We ran DLPNO-CCSD(T)/CBS//B3LYP-D4 plus ωB97M-V/SMD solvation on the aqueous cleavage of the Si-C bond of Si(OH)2-CH2 in the ring Si(OH)2CH2(SiH2CH2) (a cluster model of SiC or SiCO) by HF (3 further explicit waters, etchant at 1 mol/L, associative path) (remark: this method missed its lab check) and found that its Δ‡G at 25 °C (greatest increase from the reactants or any preceding local minimum) is 104.5 kJ/mol and its log10(k_Eyring/s⁻¹) per bond at 25 °C with 1 mol/L etchant is -5.5.
We ran rev-vdW-DF2 on CH₃CH(CH₃)OH* → CH₃CH(CH₂)OH* + H* on Rh(111) with 2.5 Me-amd per nm² (1.57 nm² cell, Me-amd: N,N'-dimethylacetamidinate) and found that its TS C···H distance (bond cleavage) is 1.56 angstrom, its imaginary frequency of the transition state (magnitude, rigid slab) is 783 cm⁻¹, its net atomic Bader charges summed over the adsorbate in the transition state is -0.14 e and its ΔZPE‡ (forward) is -0.18 eV.
We ran RPBE//r²SCAN+rVV10 on initially bare Ir(100), after adsorbing 6.8 N per nm² (1.18 nm² cell) (remark: r2SCAN+rVV10 missed its lab check on level shifts) and found that its vacuum level relative to the Fermi level is 5.38 eV and its ΔΦ relative to the unmodified surface is -0.02 eV.
When the reaction MoHCp(CO)3* → MoH(cyclo[CCHCHCHCH])(CO)3* + H* on Mo(110) precovered with 11.4 O per nm² (1.75 nm² surface supercell) is calculated with harmonic transition-state theory on r²SCAN+rVV10//rev-vdW-DF2 (remark: the same calculation in rev-vdW-DF2 missed its lab check on clean surfaces' barriers; a bond is so stretched that an adsorbate may be little more than its pieces; it may split as it lands; the layer has a lower arrangement that the search missed; the barrier may be far too high, as the path may not begin at the reactant's lowest pose; may be too fast, as any rise to the separated fragments isn't counted), the log10 of the forward rate coefficient in s⁻¹ at 200 °C is -12.4, the log10 of the forward rate coefficient in s⁻¹ at 300 °C is -8.0 and the log10 of the forward rate coefficient in s⁻¹ at 400 °C is -4.9.
We ran r²SCAN+rVV10 on isolated Ru_ad on Au(111) (biaxial tension, ε = 3%) (remark: the adatom is metastable, as it's lower once it enters or rearranges the surface) and found that its adatom–surface-atom exchange energy is -0.800 eV.
When Cl2 adsorbed on bare β-Si3N4(0001) (coverage 0.67 per nm², reacted: split into 2 × Cl (on Si), 1 Cl-Cl bond opened) is calculated with r²SCAN+rVV10 (remark: not checked against measurements; the surface is metastable, as it has a lower form; other products may be lower), the reactive adsorption energy relative to the gas-phase molecule (negative = exothermic) is -4.08 eV.
When a Mo atom (in C5MoO5; bonded to 5 C, and to Si and Ge of the surface) of reacted Mo(CO)6 (split into C5MoO5 (on Ge and Si) and CO (on Si)) on bare Si0.5Ge0.5(100), with buckled dimers (p(2×2)) (coverage 0.82 per nm²) is calculated with HSE06 ΔSCF on r²SCAN+rVV10 geometries (remark: not checked against measurements; one random arrangement of the alloy; other products may be lower; less sure for a transition metal in a compound), the core-level Mo 3d5/2 binding-energy shift relative to Mo bonded to 6 C in gaseous hexacarbonylmolybdenum is -1.53 eV.
We ran HSE06 on H_O in a-InWO (In:W = 5:1) (remark: a learned potential made the glass; not checked against measurements; the RPA puts such levels lower in energy; single trapped electrons weren't searched, and may be lower in hybrids; some of its traps are shallow in r2SCAN, and may ionise in a larger cell) and found that its σ[ε(+1/-1)], site-to-site is 0.19 eV and its σ[ε(+1/-1)] over sites, any downhill hops included for each charge state is 0.23 eV.
When the aqueous-phase scission of the Si-O linkage by HF with H₃O⁺ in the Si(CH₃)F₂-OSiH₃ cluster representing a low-κ organosilicate dielectric (associative reaction path, 1 M etchant as a preformed complex, 3 added explicit waters) is calculated with ωB97M-V/C-PCM//B3LYP-D4 (remark: this method missed its lab check; the change with temperature is unreliable), the log10(k_Eyring/s⁻¹) per bond at 80 °C with 1 mol/L pre-associated etchant is -1.1.
When an isolated 2.28 nm thick (112) slab of Al₃Ti (I4/mmm, tetragonal) (D0_22, 10 atomic layers thick, T = 300 K, transport along [11-1]) is calculated with RPBE on rescaled r²SCAN geometries (remark: not checked against measurements; functionals differ widely on its moments), the width-normalized ballistic conductance at ΔEF = -0.2 eV is 12.8 G₀/nm, the width-normalized ballistic conductance at ΔEF = -0.1 eV is 11.3 G₀/nm, the width-normalized ballistic conductance at ΔEF = +0.1 eV is 10.3 G₀/nm and the width-normalized ballistic conductance at ΔEF = +0.2 eV is 9.19 G₀/nm.
We ran HISS on O vacancy with added N near the amorphous SiO₂/amorphous InGaZnO₄ interface (model 2) (2.3 Å deep in a-InGaZnO₄, measured from interface 1) (remark: one site in one model; a metastable level in HSE06; the glass itself may hold the carrier; the defect moves or rebonds away from this site; a nearby site is lower; a lower state of another sort isn't counted; includes a wider rearrangement of the stack; an unsure charge correction; the same calculation in HSE06 missed its lab check) and found that its thermodynamic charge-state transition energy (+5/+4) measured from the valence band top of amorphous InGaZnO₄ is 2.90 eV.
We ran r²SCAN on HSE06 geometries on Te on the O site (Te_O) in monoclinic O₂Zr (charge +1, spin 1/2, on the O site with 3 Zr at a mean 2.09 Å, about C1 symmetry, nucleus: O with 3 Zr at 2.05 to 2.31 Å, 2.64 Å from the atom with the most spin) (remark: this charge is never the stable one) and found that its ¹⁷O NQCC is -0.53 MHz and its spin density integrated over the atom's Voronoi cell is 0.096 electrons.
We ran CCSD(T)//ωB97X-D3(BJ) on the gas-phase ion-pair formation e⁻ + Mo(NtBu)Br → Mo(NtBu)⁺ + Br⁻ + e⁻ (remark: not checked against measurements; some of this molecule's thresholds have a large triples correction) and found that its 0 K thermochemical threshold energy is 7.12 eV.
When the etch step F2(g) → F (on the site's neighbour Si) + F (on the site's neighbour Si), with the surface's Si-Si and As-Si parted (the first reaction of F2 near the Si-Si back bond of (*Si)2(*SiH)SiH; doped with As; As in place of a subsurface Si, two bonds from the site) on Si(100)-(2×1):H with one H per dimer atom (1.18 nm² supercell) is calculated with HSE06-D3(BJ)//r²SCAN+rVV10 (remark: not checked against measurements; a state is metallic, and so sensitive to the k-mesh; for very heavy doping, and the dopant's effect is uncertain by about 0.1 eV; its electronic state is in doubt), the E_rxn (product minus isolated reactants) is -6.87 eV.
We ran PBEsol on HSE06 geometries on a defect pair of a Cu interstitial and Sr on the Hf site (Cuᵢ–Sr_Hf) in monoclinic HfO₂ (P2₁/c, monoclinic) (charge 0, spin 1/2, about C1 symmetry, nucleus: Sr with 7 O at 2.27 to 2.48 Å, part of the defect, 3.04 Å from the atom with the most spin) (remark: the isotropic part lacks core polarization) and found that its a_iso(⁸⁷Sr) is 0.76 MHz and its axial part (A∥ − A_iso)/2 of the ⁸⁷Sr hyperfine interaction is 0.04 MHz.
We ran TASK on r²SCAN+rVV10 geometries on 2H-stacked MoTe₂ (P63/mmc) in which phosphorus substitutes for 1.56% of the tellurium atoms (impurity density 4.1×10²⁰ cm⁻³) (ordered uncharged dopants in a bulk layered crystal, r2SCAN+rVV10-optimized lattice of the undoped material, spin-orbit effects ignored) (remark: not checked against measurements; its carriers are neither clearly free nor bound) and found that its K conduction valley energy referenced to the CBM in the undoped host is 0.027 eV, its change upon doping in the energy offset of the K conduction valley from the CBM is -0.034 eV and its energy of the K valence-band valley below the valence-band maximum in the undoped host is 0.038 eV.